Simulation summary

PBEsol run on ZrSiGe2 (P-4m2, tetragonal) finished: volume = 24 Å³/atom
SevenNet-l3i5 (machine-learned potential) run on double perovskite Cs2CuBiCl6, at a pressure of 4 GPa finished: volume = 27 Å³/atom
LDA run on AlB5N5P (P3m1, trigonal) finished: density of states within about 0.4 eV of the Fermi level = 0.145 states/eV per atom
GLLB-SC run on W4S7Se (Pm, monoclinic), -2.4% biaxial strain parallel to (001) finished: calculated band gap = 1.4 eV
PBE+D3(BJ) run on SnGeS2Se2 (Pm, monoclinic), uniaxial strain ∥ [001]: +2.4% finished: energy relative to the unstrained cell = 4.232 meV/atom, uniaxial stress, positive in tension = 2.491 GPa
Tersoff (force field) run on SiGe (Cm, monoclinic), +3.6% biaxial strain in (001), no Poisson relaxation finished: energy relative to the unstrained cell = 33.14 meV/atom, mean in-plane stress, positive in tension = 6.405 GPa
PBEsol run on hafnium niobium oxide (Hf3NbO8) (Pm-3m, cubic), -3% biaxial strain parallel to (001) finished: volume = 10 Å³/atom
PET-OMat-S (machine-learned potential) run on Ti4CN3 (Pm-3m, cubic), uniaxial strain ∥ [110]: +0.5% finished: volume = 10 Å³/atom
HSEsol run on lithium zirconium tungsten oxide (Li2ZrWO6) (R3, rhombohedral) finished: calculated smallest direct gap = 4.496 eV
WC run on barium bismuth arsenide (Ba4BiAs) (Cmcm, orthorhombic), +2.25% biaxial strain in (100), no Poisson relaxation finished: calculated band gap = 0.0 eV
PBE run on tantalum disulphide, sheet, biaxially strained in plane by +1.6% (remark: without LO-TO splitting) finished: top optical phonon = 381 cm-1
PBEsol run on tin silicide (SnSi5) (P3m1, trigonal), shear strain of +1.2% between the [0001] and [11-20] directions finished: lowest optical phonon at the zone centre (negative if imaginary) = 65.11 cm⁻¹